- zinc-blende InP, In self-interstitial (In_i), charge +3, atom: P with 5 In at 2.58 to 2.71 Å, 2.6 Å from the defect: r2SCAN meta-GGA Bader charge of P (ground state) -0.90 e, change in the Bader charge of P (from the perfect crystal) -0.08 e
- Cu(111) (clean surface), tetraisopropoxohafnium adsorbed on a full inhibitor layer of acetylacetone (enol) (bound by Hacac → C5H7O2* + ½ H2; 2.7 per nm²), less one molecule per cell,, 1.48 nm² cell: optB88-vdW//r2SCAN+rVV10 (remark: not checked against measurements) molecular adsorption energy (negative if bound) -1.18 eV
- Ru(0001) (clean surface), reaction [C4H9S]* + Ru(chd)(CO)3 → [C4H9S]Ru(chd)(CO)2* + CO (Ru(chd)(CO)3 = tricarbonyl(1,3-cyclohexadiene)ruthenium) at a full inhibitor layer of butanethiol (bound by BuSH → C4H9S* + ½ H2; 5.7 per nm²), 1.57 nm² cell, gas at 10 Pa: transition-state theory on rev-vdW-DF2//r2SCAN+rVV10 (remark: not checked against measurements; from a constrained structure, not a true saddle; the final products' energy is unknown; with estimated vibrations) log10 of the net rate per site in s⁻¹, ignoring competing reactions (150 °C) -79.4, log10 of the net rate per site in s⁻¹, ignoring competing reactions (250 °C) -65.0, log10 of the net rate per site in s⁻¹, ignoring competing reactions (350 °C) -55.2
- Rh/Mo(110), single adatom at a close-packed step: RPBE energy at the step's foot relative to the terrace -0.182 eV